(1 1 0) InZnZr4 surface (C2/m, No. 12), film 7.2 angstroms in thickness | r2SCAN meta-GGA | E_vac − EF: 3.87 eV
beta-CdO4U, O_i⁰ center, 24-site supercell | DFT (PBEsol) | maximum host-atom displacement: 0.690 Å
Al4CuMo10Rh (I-42m, No. 121) | DFT (PBEsol) | density of states N(E) averaged over approximately EF ± 0.4 eV: 0.616 states/eV per atom | mixing energy relative to Mo5CuAl2 and Mo5RhAl2 in the P-4m2 structure: -6.150 meV/atom
Hf5Ga6 (Cmmm), neutral Hf vacancy (site 1 of 3), 44-atom cell | r2SCAN meta-GGA | average displacement of first-nearest-neighbor atoms away from the defect site: -0.036 Å | maximum host-atom displacement: 0.085 Å
(0 0 1) Pd2Pt2Sn surface (C2/m, No. 12), film 13.3 angstroms in thickness | rev-vdW-DF2 | calculated band gap: 0.00 eV
AlLiMoOs (F-43m, No. 216), Cd_Al center, 1 out of 8 | r2SCAN meta-GGA | density of states N(E) averaged over approximately EF ± 0.4 eV: 0.308 states/eV per atom
PtRhY (Imma, No. 74), Y_Pt⁰ center, 36-site supercell | HSE06 hybrid DFT | density of states N(E) averaged over approximately EF ± 0.4 eV: 0.565 states/eV per atom
antifluorite Rb2O (Fm-3m) | r2SCAN meta-GGA | calculated band gap: 1.82 eV
Cs2PdH2 (Pnnm), (001) surface, 16.3 Å film | HSE06 hybrid DFT | calculated minimum direct band gap: 2.355 eV
CdPb2SnTe4 (P4mm, No. 99), P_Te center (next to 1 Cd, 1 Pb and 4 Sn), 1 out of 16 | r2SCAN meta-GGA | unit-cell edge length a: 4.505 Å | unit-cell parameter c: 12.66 Å | mean dopant-site bond length (CN = 6): 2.906 Å | lattice volume change on a per-atom basis: -1.542 %
(1 0 0) Ag7Cu2 surface (P-1, No. 2), film 19.2 angstroms in thickness | HSE06 hybrid DFT (remark: doubtful: a label or description may not fit the structure that was computed) | E_vac − EF: 4.04 eV
La3CuSiSe7 (P63), Br substituting for Se (site 2 of 3), 1 in 14 | SevenNet-0 (machine-learned potential) | energy of substitution: -0.26 eV
(10-11) Al7La6 surface (R-3m, No. 166), film 14.9 angstroms in thickness | HSE06 hybrid DFT | E_vac − EF: 2.85 eV
NbS (P3m1, No. 156), Zr_Nb center, 1 out of 18 | HSE06 hybrid DFT | density of states N(E) averaged over approximately EF ± 0.4 eV: 0.485 states/eV per atom
CoFe2Pt3 (P4/mmm, No. 123) | r²SCAN+rVV10 (remark: doubtful: it includes the strain energy of another functional's geometry) | heat of formation: -0.27 eV atom⁻¹
(11-20) Hf2N4NbZr surface (R-3m, No. 166), film 6.3 angstroms in thickness | DFT (PBEsol) | density of states N(E) averaged over approximately EF ± 0.2 eV: 0.473 states/eV per atom
BaGe3Te4 (Pm, No. 6) | GW (G0W0 from r²SCAN) | calculated band gap: 0.79 eV
Ag2GaAl4 (R-3m), (11-20) surface, 7.5 Å film | r2SCAN meta-GGA | surface energy: 0.85 J/m^2
tetragonal CsO4Tc | r2SCAN meta-GGA | heat of formation: -1.92 eV atom⁻¹
HfAg (P4/nmm), (001) surface, 6.5 Å film | HSE06 hybrid DFT (remark: doubtful: it includes the strain energy of another functional's geometry) | surface energy: 3.11 J/m^2
Mo2SeTe3 (Pm, No. 6) | r²SCAN+rVV10+SOC | calculated band gap: 0.00 eV
AlIr2SrTa (I-4m2, No. 119), Zn_Al center, 1 out of 5 | rMS-RPBEl | density of states N(E) averaged over approximately EF ± 0.4 eV: 0.668 states/eV per atom
Ba4SbTe2Br (I4/mmm) | HISS (remark: doubtful) | electron effective mass m*: 0.37 m0
Al21Si2P10As9 (P1), middle pair | HSE06 hybrid DFT | calculated maximum gap around the Fermi energy: 1.558 eV | calculated energy of the lowest unoccupied state relative to the highest occupied state: 0.000 eV